La2Te3 (R-3c) was studied in hybrid DFT (HSE06), where its calculated min. direct gap equals 2.461 eV and its direction-averaged hole mass m_h (harmonic mean) equals 0.513 mₑ. Measurements on La2Te3 (I-43d) find a band gap of 1.4 eV.
InNSc2 (P63/mmc) was studied in DFT-PBEsol, where its incompressibility equals 109 GPa.
Cl3La2Y (C2/m) was studied in r2SCAN+D3(BJ), where its electronic density of states near the Fermi level (within about 0.4 eV) equals 0.655 states/eV per atom, its G_H equals 11.83 GPa, its E_VRH equals 30.05 GPa, its highest Γ-point phonon frequency of the simulation cell equals 261.0 1/cm and its Poisson's ratio (Voigt–Reuss–Hill average) equals 0.270.
Within SevenNet-l3i5 (machine-learned potential), AuNi4Sn3 (P4/mmm) is found to have a ΔH_f of 0.0 eV atom⁻¹.
ordered Cd0.5Mg0.5S0.75Se0.25 (Pmm2) (at a pressure of 2 GPa) was studied in DFT-PBEsol, where its average volume per atom equals 24 A^3/atom.
CCoN2 (P63/mmc) was studied in DFT (r2SCAN), where its average volume per atom equals 9 A^3/atom.
Within SG4, AgLa2Zn3 (Cm) is found to have a ΔH_f of -0.3 eV atom⁻¹.
Within hybrid DFT (HSE06), ordered Cs2CaTe0.5S1.5 (Cm) is found to have an average distance from Te to its 2 nearest neighbors of 3.078 Å and an average distance from S to its 2 nearest neighbors of 2.715 Å.
InPPt5 (P4/mmm) was studied in DFT-PBEsol, where its average volume per atom equals 16 A^3/atom.
Within PET-MAD-S 1.6 (machine-learned potential), Ra3Sr3Te2O4 (P-1) is found to have an incompressibility of 29 GPa.
Within hybrid DFT (HSE06), Hf2Na2O5 (C2/m) (uniaxially strained by +1.5% along [100]) is found to have a calculated min. direct gap of 5.057 eV.
LaCeY6Ag4 (I4/mmm) was studied in DFT-PBEsol, where its magnetization M equals 0.1 μB/atom.
Within optB88-vdW, CGeSi (Imm2) (uniaxially strained by -1.5% along [100]) is found to have a calculated E_gap of 0.0 eV.
CdK2S4Sn (C2) was studied in DFT (r2SCAN), where its calculated E_gap equals 2.4 eV. Measurements on CdK2S4Sn (monoclinic) find a band gap of 2.2 eV.
RuSc4 (I4/m) was studied in PET-MAD-S 1.6 (machine-learned potential), where its incompressibility equals 65 GPa.
Within DFT-PBEsol, Ag2Co3Ru3 (P3m1) (keeping the Co3Ag2Cu3 lattice) (remark: doubtful) is found to have a lowest q = 0 optical phonon frequency ν_opt (minus sign if imaginary) of 47.21 1/cm.